Q: What does r²SCAN+rVV10//rev-vdW-DF2 give for HCHO(ads) → HCO(ads) + H(ads) on Ir(111) at a CO precoverage of 7.8 nm⁻² (1.03 nm² surface supercell) (remark: the same calculation in rev-vdW-DF2 missed its lab check on clean surfaces' barriers; the layer rearranges into a higher form than its reference, and a lower one may exist; any barrier to entering the layer is left out; the saddle is mainly another motion than the bond's breaking)?
A: The TS energy vs. gas-phase reactant is -0.81 eV.

Q: What does LAK with a full core hole on r²SCAN geometries give for an O atom (neighbours Zn at 1.91 Å (which has 4 O), In at 2.04 Å (4 O), In at 2.11 Å (5 O); 2.33 Å from the defect) at an O vacancy (charge 0; the missing O was bonded to 2 In and 2 Zn; nearest metals Zn at 1.5 Å, In at 1.9 Å, In at 2.3 Å, Zn at 2.3 Å and Zn at 3.5 Å) in amorphous phase of In-Ga-Zn-O with 3:1:1 cation stoichiometry (remark: such values missed their lab check; a learned potential made the glass; it may ionize in a larger cell)?
A: The chemical shift of the O K absorption edge onset vs. the same atom with the defect absent is -0.25 eV and the O K-edge XAS centroid shift vs. the same atom in the defect-free structure is -0.08 eV.

Task: estimate the DFT-r2SCAN result for Li on Al's site next to O on N's site in wurtzite AlN (space group P63mc) (charge -1).
Answer: average partial charge from Bader analysis of 2 aluminum atoms 4.0 Å away from the defect center 2.40 e

Q: What does r²SCAN+rVV10 give for a 4-atom Sn cluster on Mo(110), with half a layer of O in threefold hollows (2×1) (unreacted with the surface) (remark: this method missed its lab check; a larger cell may hold a lower, longer shape)?
A: The energy of the non-flat (heaped or upright) geometry referenced to the flat-lying geometry is 0.60 eV.

Q: What does rev-vdW-DF2 give for the band of the bend of OH bonded to Si (mixed with the motion of the slab's own bonds; the 3rd highest in wavenumber of 3 such; one mode per cell) at the reacting site before the step O-H* + SiMe2(NMe2)2 → O-SiMe(NMe2)2* + CH4 on amorphous SiO2 with 4.1 OH per nm² (1.5 nm² cell) (remark: such values missed their lab check in r2SCAN+rVV10; one small patch, and a learned potential made the glass; less sure, as it couples to atoms that were held)?
A: The band position (harmonic approximation) is 818 cm⁻¹.

Q: What does r²SCAN ΔSCF give for a gallium–nitrogen defect pair (Ga_Zr–N_O) in m-ZrO₂ (charge +2, on the O site with 3 Zr at 2.05 to 2.16 Å, atom: N with 2 O at 1.42 to 1.46 Å, 1 Ga at 1.91 Å and 1 Zr at 2.43 Å, part of the defect) (remark: such values missed their lab check)?
A: The N 1s BE shift referenced to the nitrogen-on-oxygen defect with charge -1 is 6.11 eV, the initial-state N 1s binding-energy shift with respect to the N_O defect with charge -1 is 5.47 eV and the core-hole screening contribution to the N 1s binding-energy shift with respect to substitutional N_O with charge -1 is 0.64 eV.

Task: estimate the transition-state theory on r²SCAN+rVV10 result for a lone Co ad-atom on Ag(100) (remark: this method missed its lab check on barriers).
Answer: hopping rate per path in the easiest direction at 25 °C 8.2 s⁻¹, hopping rate per path in the easiest direction at 100 °C 1800 s⁻¹, hopping rate per path in the easiest direction at 250 °C 830000 s⁻¹ and hopping rate per path in the easiest direction at 400 °C 2.5e+07 s⁻¹

Task: estimate the HSE06 on r²SCAN geometries result for an O atom (bonded to 3 In and 1 Zn; 2.83 Å from the defect) at an O vacancy with one H 2.8 Å away (charge -1; as H on metal; the missing O was bonded to 3 In; the metals nearest to the vacant site are In at 1.5 Å, In at 1.9 Å, In at 2.3 Å, In at 2.8 Å and In at 3.4 Å) in amorphous indium-zinc oxide (5:1 In:Zn) (remark: such values missed their lab check; a learned potential made the glass; metals trap two of the electrons, and in HSE06 such forms are almost never as stable as charge +1).
Answer: C_Q(¹⁷O) -2.33 MHz

Task: estimate the RPBE result for B at the Σ5 (210)[001] symmetric tilt grain boundary in bcc W (1.11 solute atoms per nm²) (remark: the same calculation in r2SCAN missed its lab check).
Answer: minimum segregation energy over all sites, relative to the most stable bulk W site (negative if bound) -3.95 eV

Task: estimate the PBEsol on HSE06 geometries result for an interstitial cobalt atom (Coᵢ) in α-Al₂O₃ (space group R3̄c, No. 167) (charge 0, spin 1/2, about C1 symmetry, nucleus: Al with 5 O at 1.83 to 1.99 Å, 2.38 Å from the atom with the most spin) (remark: this charge is never the stable one).
Answer: ²⁷Al quadrupolar coupling constant 4.92 MHz and local spin population from Voronoi analysis -0.012 electrons

Q: What does ωB97M-V/SMD//B3LYP-D4 give for the aqueous cleavage of the Ti-O bond of Ti(OH)2F-OTi(OH)3 (a cluster model of TiO2) by H2O2 (keeping its O-O bond) (3 further explicit waters, etchant at 1 mol/L, a path on which the metal first binds the new group) (remark: this method missed its lab check; the metal has fewer neighbors than in many solids, so may react far more easily than its film; the metal may hold too few waters; ωB97M-V's barriers on metals are below measured ones; forms with a further bridge, which can be much lower, were left out)?
A: The free energy of activation ΔG_act (25 °C, max. rise from reactants or any prior minimum) is 49.3 kJ/mol and the log10 of the reaction rate per bond in 1/s from the Eyring equation at 25 °C with 1 M etchant is 4.2.

Task: estimate the RPBE on r²SCAN geometries result for vanadium replacing rhodium in RhAl (space group Pm3̄m, No. 221) (remark: not checked against measurements).
Answer: dissolution energy of V with elemental bulk V and Rh as reference states 2.00 eV

Q: What does r²SCAN+rVV10 give for N,H-codoped polar orthorhombic HfO₂ (Pca2_1) with N on 3.12% and H on 3.12% of the anion sites (unstrained Hf₃₂O₆₀N₂H₂ supercell)?
A: The theoretical density is 10.486 g/cm³ and the effective frequency of the polar lattice vibrations is 325 cm⁻¹.

Q: What does DFT-r2SCAN give for a phosphorus–nitrogen defect pair (P_N–Nᵢ) in wurtzite GaN (charge +1, C1 symmetry, local vibrational mode: the 6th highest of 6 found about its light atoms, in a phonon gap) (remark: its lab check passed, but had no case like this)?
A: The harmonic wavenumber ν̃ is 361 cm⁻¹.

Task: estimate the r²SCAN on HSE06 geometries result for Al on Si's site next to Si on Hf's site in HfSiO4 (space group I41/amd) (charge 0, spin 1/2, about C1 symmetry, nucleus: Si with 4 O at 1.57 to 1.64 Å, 2.77 Å from the atom with the most spin) (remark: a lower, rearranged state exists; the isotropic part lacks core polarization).
Answer: isotropic part of the ²⁹Si hyperfine tensor 17.4 MHz and axial component b of the ²⁹Si hyperfine tensor (A∥ = a + 2b) 0.57 MHz

Task: estimate the LAK ΔSCF on r²SCAN geometries result for a W atom (bonded to 10 W at 2.57 to 3.20 Å and 2 Hf at 3.22 to 3.56 Å; 2.0 Å from the defect's centre; in the electrode's outer plane) at an O vacancy (1.9 Å into the monoclinic HfO2(010) from the electrode's outer plane) in a stack of monoclinic HfO₂(010) film with W(110) top and bottom electrodes and 5.6 × 10¹⁴ cm⁻² of extra oxygen (remark: atoms' shifts narrowly missed their lab check; one small model of the interface).
Answer: W 4f core-level shift relative to the same atom in the defect-free structure -0.49 eV